Simulation summary

Crystal & Method & Remark & Thermodynamic threshold energy at 0 K [eV] \\
\hline
Cl-loss channel forming ZrO⁻ in DEA to gaseous ZrOCl & PBE0-D3(BJ)//ωB97X-D3(BJ) & not checked against measurements & 3.75 \\
dissociative ionization of gaseous RuO2(OH)2 to RuO2(OH)⁺ + OH + 2e⁻ by electron impact & ωB97M-V//ωB97X-D3(BJ) & not checked against measurements & 12.84 \\
the gas-phase dissociative ionization e⁻ + GeS → Ge + S⁺ + 2 e⁻ & r²SCAN-D4//ωB97X-D3(BJ) & not checked against measurements; an atom's spin-orbit lowering may be too small & 16.07 \\
the gas-phase dissociative electron attachment e⁻ + ScCl2(NCO) → ScCl(NCO) + Cl⁻ & CCSD(T)//ωB97X-D3(BJ) & not checked against measurements & 2.00 \\
gas-phase DEA reaction SnCl2(OH2) + e⁻ → SnCl(OH2) + Cl⁻ & CCSD(T)//ωB97X-D3(BJ) & not checked against measurements & 0.63 \\
the gas-phase dissociative ionization e⁻ + HfCp2Br → HfCp2⁺ + Br + 2 e⁻ & ωB97M-V//ωB97X-D3(BJ) & not checked against measurements & 10.03 \\
reaction Ga(OAc)(g) + e⁻ → Ga⁺(g) + OAc(g) + 2e⁻ & ωB97M-V//ωB97X-D3(BJ) & not checked against measurements & 10.67 \\
the gas-phase dissociative electron attachment e⁻ + GeMe3(OMe) → GeMe2(OMe)⁻ + CH3 & ωB97M-V//ωB97X-D3(BJ) & not checked against measurements & 1.85 \\
gas-phase dissociative electron attachment e⁻ + GaMe3 → GaMe2 + CH3⁻ & CCSD(T)//ωB97X-D3(BJ) & not checked against measurements & 3.21 \\
gas-phase dissociative electron attachment e⁻ + SiMe3(OiPr) → SiMe3 + OiPr⁻ & PBE0-D3(BJ)//ωB97X-D3(BJ) & not checked against measurements & 3.19 \\
the gas-phase dissociative ionization e⁻ + IrH(CO) → Ir(CO)⁺ + H + 2 e⁻ & PBE0-D3(BJ)//ωB97X-D3(BJ) & not checked against measurements; includes a large, rough spin-orbit shift & 11.26 \\
the gas-phase dissociative ionization e⁻ + Te(iPr) → Te + iPr⁺ + 2 e⁻ & B2GP-PLYP-D3(BJ)//ωB97X-D3(BJ) & not checked against measurements; a structure keeps a stray imaginary mode & 9.38 \\